Calculated properties

LAK on r2SCAN geometries gives a Zn atom (bonded to 4 O; 3.23 Å from the defect) at an O vacancy holding one H (charge +1; as H on metal; the missing O was bonded to 1 In and 2 Ga; nearest metals In at 2.0 Å, Ga at 2.7 Å, Ga at 2.9 Å, Zn at 3.2 Å and Zn at 3.3 Å) in low-density a-InGaZnO<sub>4</sub> (ρ = 4.75 g/cm³) (remark: such values missed their lab check; a learned potential made the glass; includes a lasting rearrangement of the glass; the sign means little, as η is near 1) a ⁶⁷Zn NQCC (C_Q) of 28.3 MHz.
HSE06 on r2SCAN geometries gives a Zn atom (bonded to 4 O; to 5 O without the defect; 2.51 Å from the defect) at an O vacancy (charge 0; the missing O was bonded to 2 In, 1 Ga and 1 Zn; nearest metals Ga at 1.8 Å, In at 2.1 Å, In at 2.1 Å, Zn at 2.5 Å and Ga at 3.5 Å) in In-Ga-Zn oxide (amorphous, 5:1:3 metal atomic ratio) (remark: such values missed their lab check; a learned potential made the glass) a ⁶⁷Zn NQCC (C_Q) of 39.8 MHz.
HSE06 on r2SCAN geometries predicts that a Zn atom (bonded to 4 O; to 5 O without the defect; 3.02 Å from the defect) at an O vacancy holding two H (charge +2; as one H on metal and a hydroxyl; the missing O was bonded to 1 In and 3 Zn; nearest metals Zn at 1.9 Å, Zn at 1.9 Å, In at 2.4 Å, Zn at 2.5 Å and Zn at 3.0 Å) in amorphous In-Zn oxide (In:Zn = 1:3) (remark: such values missed their lab check; a learned potential made the glass) has a ⁶⁷Zn NQCC (C_Q) of 17.8 MHz.
HSE06 on r2SCAN geometries predicts that a Zn atom (bonded to 5 O at 2.02 to 2.37 Å) in In-Ga-Zn oxide (amorphous, 1:3:2 metal atomic ratio) (melt-quench model no. 5, without defects) (remark: such values missed their lab check; a learned potential made the glass) has a ⁶⁷Zn NQCC (C_Q) of 19.4 MHz.
LAK on r2SCAN geometries predicts that a Zn atom (bonded to 4 O; 3.31 Å from the defect) at interstitial H (charge -1; as a hydroxyl; nearest metals Ga at 2.4 Å, In at 2.6 Å, In at 2.7 Å, Zn at 3.3 Å and In at 3.6 Å) in amorphous In-Ga-Zn oxide (In:Ga:Zn = 3:1:2) (remark: such values missed their lab check; a learned potential made the glass; it may ionize in a larger cell; metals trap two of the electrons, and in HSE06 such forms are almost never as stable as charge +1) has a ⁶⁷Zn NQCC (C_Q) of -29.8 MHz.
r²SCAN predicts that a Zn atom (bonded to 4 O at 1.95 to 2.01 Å) in In-Ga-Zn oxide (amorphous, 4:2:3 metal atomic ratio) (melt-quench model no. 6, without defects) (remark: such values missed their lab check; a learned potential made the glass) has a ⁶⁷Zn NQCC (C_Q) of 10.7 MHz and a quadrupolar asymmetry parameter η<sub>Q</sub> of 0.81.
LAK on r2SCAN geometries predicts that a Zn atom (bonded to 4 O; 3.97 Å from the defect) at interstitial H (charge -1; as H on metal; nearest metals Zn at 1.5 Å, In at 2.0 Å, In at 3.3 Å, Zn at 3.6 Å and In at 3.7 Å) in In-Ga-Zn oxide (amorphous, 1:1:2 metal atomic ratio) (remark: such values missed their lab check; a learned potential made the glass; usually not the lowest form at this charge; includes a lasting rearrangement of the glass) has a ⁶⁷Zn NQCC (C_Q) of -23.8 MHz.
HSE06 on r2SCAN geometries gives a Zn atom (bonded to 4 O; 3.88 Å from the defect) (the higher in coupling of 2 such) at an O vacancy holding one H (charge -1; as H on metal; the missing O was bonded to 4 Zn; nearest metals Zn at 1.8 Å, Zn at 1.8 Å, Zn at 2.2 Å, Zn at 2.7 Å and Zn at 3.3 Å) in amorphous GaZnO_x (Ga/Zn = 1/5) (remark: such values missed their lab check; a learned potential made the glass; metals trap two of the electrons, and in HSE06 such forms are almost never as stable as charge +1) a ⁶⁷Zn NQCC (C_Q) of 10.7 MHz.
r²SCAN gives a Zn atom (bonded to 4 O at 1.96 to 2.10 Å) in amorphous InZnO_x (In/Zn = 1/5) (melt-quench model no. 1, without defects) (remark: such values missed their lab check; a learned potential made the glass) a ⁶⁷Zn NQCC (C_Q) of 20.5 MHz and a quadrupolar asymmetry parameter η<sub>Q</sub> of 0.56.
LAK on r2SCAN geometries predicts that a Zn atom (bonded to 4 O; 3.64 Å from the defect) at an O vacancy holding one H (charge +1; as H on metal; the missing O was bonded to 1 In, 1 Ga and 1 Zn; nearest metals Ga at 1.8 Å, Zn at 2.0 Å, In at 2.5 Å, Zn at 3.3 Å and In at 3.8 Å) in In-Ga-Zn oxide (amorphous, 5:1:6 metal atomic ratio) (remark: such values missed their lab check; a learned potential made the glass; the sign means little, as η is near 1) has a ⁶⁷Zn NQCC (C_Q) of 21.5 MHz.
r²SCAN gives a Zn atom (bonded to 4 O; 3.93 Å from the defect) at an O vacancy holding two H (charge 0; as two H on metals; the missing O was bonded to 4 In; nearest metals In at 2.3 Å, In at 2.6 Å, In at 2.6 Å, In at 2.8 Å and Zn at 3.0 Å) in amorphous In-Zn oxide (In:Zn = 1:2) (remark: such values missed their lab check; a learned potential made the glass) a ⁶⁷Zn NQCC (C_Q) of 22.5 MHz and a quadrupolar asymmetry parameter η<sub>Q</sub> of 0.89.